Task: estimate the r²SCAN result for PbInNbS$_{2}$ (Amm2).
Answer: volumetric mass density 6.92 g/cm³, cohesive energy 4.33 eV/atom and DOS at E$_{F}$ 0.236 per eV per atom